First-principles data

- Sc2HfTe4 (space group Cmmm): DFT-PBEsol (remark: without LO-TO splitting) highest phonon wavenumber at q = 0 (without LO–TO splitting) 242 cm⁻¹
- inverse perovskite SnSr3O: BEEF-vdW (remark: without LO-TO splitting) highest phonon wavenumber at q = 0 (without LO–TO splitting) 240 cm⁻¹
- Cu2SnS3 (copper tin sulfide) (space group Cc), -0.5% uniaxial strain along [001]: MACE-MPA-0+D3(BJ) (machine-learned potential) (remark: without LO-TO splitting) highest phonon wavenumber at q = 0 (without LO–TO splitting) 350 cm⁻¹
- Ca-Ag-Sn compound Ca2AgSn (space group P4/mmm): PET-OMAD-S (machine-learned potential) (remark: without LO-TO splitting) highest phonon wavenumber at q = 0 (without LO–TO splitting) 171 cm⁻¹